Within PBEsol, CaZrNbVO8 (space group I-4m2) is found to have a calculated band gap of 3.05 eV. The Bi_Te defect in ordered ZnSe0.75Te0.25 (space group Amm2, orthorhombic) (sublattice concentration 1/4) was studied in optB88-vdW, where its calculated energy gap between occupied and unoccupied states equals 0.000 eV. the Fe3B4 (010) surface (space group Immm, orthorhombic) (film thickness 7.4 Å) was studied in HSE06, where its density of states within about 0.2 eV of the Fermi energy equals 0.157 states/eV per atom, its spin polarization near the Fermi level equals -14.85 % and its largest local magnetic moment (spin contribution) equals 2.236 Bohr magnetons. Within vdW-DF3-opt1, the TaAu5 (100) surface (space group C2/m, monoclinic) (film thickness 11.9 Å) is found to have a density of states within about 0.2 eV of the Fermi energy of 0.432 states/eV per atom.